the Σ57 (227)[1-10] symmetric tilt grain boundary in bcc Mo was studied in DFT-r2SCAN, where its nearest-neighbor Mo-Mo distance (shortest) equals 2.46 angstrom.